DFT results

crystal & case & method & remark & initial-state Ga 1s binding-energy shift (relative to its element's mean in the defect-free film) [eV] & initial-state Ga 1s binding-energy shift (relative to the same atom without the defect) [eV] \\
\hline
melt-quenched amorphous InGaZnO$_4$ (quench rate 3 K/ps) & Ga atom (bonded to 4 O; to 5 O without the defect; 2.75 Å from the defect) at an O vacancy holding one H (charge -1; as H on metal; the missing O was bonded to 1 In, 1 Ga and 2 Zn; nearest metals Ga at 1.2 Å, Ga at 1.7 Å, Ga at 2.8 Å, Zn at 3.0 Å and In at 3.3 Å) & r2SCAN & not checked against measurements; a learned potential made the glass; it may ionize in a larger cell; metals trap two of the electrons, and in HSE06 such forms are almost never as stable as charge +1; without the cell's charged background, about 0.2 eV higher per unit of positive charge; with the core hole its sign may differ & -0.01 & 0.07 \\